Computed values

Calculations on Zr4O (R-3m, No. 166) with r²SCAN yield a formation enthalpy of -1.0 eV/atom.

With r²SCAN, we obtain for Sc2TiN3 (P4/nmm, No. 129) an average volume per atom of 11 Å³/atom.